- SiGa (space group F4̄3m, No. 216): LDA+SOC (remark: doubtful: it includes the strain energy of another functional's geometry) ΔE relative to I4̄m2 95.02 meV atom⁻¹
- GeSb₂Se₄ (space group R3̄m, No. 166): PET-OMAD-S (machine-learned potential) (remark: doubtful: it includes the strain energy of another functional's geometry) ΔE relative to I4̄m2 91.22 meV atom⁻¹
- zinc-blende SiGe (space group F-43m): DFT (PBEsol) ΔE relative to I4̄m2 -197.4 meV atom⁻¹
- Li₂NiCuO₄ (space group P2/m, No. 10): DFT (r2SCAN) (remark: doubtful: it includes the strain energy of another functional's geometry) ΔE relative to I4̄m2 -20.95 meV atom⁻¹
- SnSi₂ (space group I4/mmm, No. 139): GFN1-xTB (tight binding) ΔE relative to I4̄m2 38.85 meV atom⁻¹
- PbSi (space group Pm3̄m, No. 221): DFT (PBE) (remark: doubtful) ΔE relative to I4̄m2 22.49 meV atom⁻¹
- SnGe (space group P6₃mc, No. 186): LAK (remark: doubtful: it includes the strain energy of another functional's geometry) ΔE relative to I4̄m2 -389.1 meV atom⁻¹
- SiIn (space group Fm3̄m, No. 225): r²SCAN+D3(BJ) (remark: doubtful: it includes the strain energy of another functional's geometry) ΔE relative to I4̄m2 -9.68 meV atom⁻¹
- B1 aluminum antimonide: DFT (PBE) (remark: doubtful: it includes the strain energy of another functional's geometry) ΔE relative to I4̄m2 -37.72 meV atom⁻¹